| formula | space group | functional | effective mass of electrons [m_0] |
|---|---|---|---|
| Cs2Li4AsSb | Pmm2 | WC | 0.20 |